CoHfSnO6 (Pna21) by r²SCAN+U+rVV10 -> energy of formation -2.16 eV per atom
Mn2SnGe (P1) by r2SCAN -> energy of formation -0.08 eV per atom
BaZnPtTe3 (Pmn21) by r2SCAN -> energy of formation -0.93 eV per atom
LiAlCr4S8 (F-43m) by r2SCAN -> energy of formation -1.18 eV per atom
MgScNb2N5 (Cm) by r2SCAN -> energy of formation -1.33 eV per atom
MgNi2Bi (P-4) by r²SCAN+rVV10 -> energy of formation 0.00 eV per atom
ScRuSn2 (I4/mmm) by r2SCAN -> energy of formation -0.43 eV per atom
Hf3O4H4 (P21/m) by r2SCAN -> energy of formation -2.23 eV per atom
Pb2ZrO5 (P-1) by r²SCAN+rVV10 -> energy of formation -2.10 eV per atom
MgRu5 (C2/m), treated as non-magnetic by r2SCAN -> energy of formation 0.03 eV per atom
Co2TaO5 (P-1) by r²SCAN+U -> energy of formation -2.05 eV per atom
kusachiite (copper bismuth oxide) by r²SCAN+U -> energy of formation -1.24 eV per atom
Mn2Al2O7 (P2/m) by r2SCAN -> energy of formation -2.58 eV per atom
Sc2FeRh4SiB2 (P4/mbm) by r2SCAN -> energy of formation -0.89 eV per atom
AgFe5O8 (P4332) by r²SCAN+U -> energy of formation -1.49 eV per atom
Ta2Ga4Ge (Cmcm), treated as non-magnetic by r2SCAN -> energy of formation -0.20 eV per atom